Task: estimate the transition-state theory on r2SCAN+rVV10 result for the reaction [C4H9O3P]H* + MoF6 → [C4H9O3P]MoF5* + HF at a full inhibitor layer of butylphosphonic acid (bound by BuPO3H2 + OH* → PC4H10O3* + H2O; 3.4 per nm²), less one molecule per cell, on a-SiO2 with an OH site density of 4.1 sites/nm² (1.45 nm² cell, gas at 10 Pa) (remark: not checked against measurements; a higher saddle may lie on the way; from a constrained structure, not a true saddle; one patch of a glass that a learned potential made; the products lie above the transition state; the separated products may be too high; the slab has a lower form; the top may be a constrained point on the way into the layer; with estimated vibrations).
Answer: lg(r_net / s⁻¹) per site, competing pathways excluded, T = 250 °C -0.1, lg(r_net / s⁻¹) per site, competing pathways excluded, T = 400 °C 0.1 and lg(r_net / s⁻¹) per site, competing pathways excluded, T = 550 °C 0.0

Q: What does transition-state theory on HSE06-D3(BJ)//r2SCAN+rVV10 give for the reaction C3H7Cl2Si* + H2 → C3H8Cl2Si + H* at a full inhibitor layer of trichloro(propyl)silane (bound by Si(nPr)Cl3 + H* → SiC3H7Cl2* + HCl; 2.6 per nm²) on amorphous Si3N4 with 4.3 NH2 and 4.3 NH per 100 Å² of surface (1.16 nm² cell, gas at 10 Pa) (remark: r2SCAN+rVV10 missed its lab check on layers' densities and losses; a higher saddle may lie on the way; its edge-sharing tetrahedra may be unusually reactive; one patch of a glass that a learned potential made; the loss may only thin the layer; the slab has a lower form)?
A: The lg(r_net / s⁻¹) per site, competing pathways excluded, T = 150 °C is -21.5, the lg(r_net / s⁻¹) per site, competing pathways excluded, T = 250 °C is -16.9, the lg(r_net / s⁻¹) per site, competing pathways excluded, T = 350 °C is -13.8 and the lg(r_net / s⁻¹) per site, competing pathways excluded, T = 450 °C is -11.6.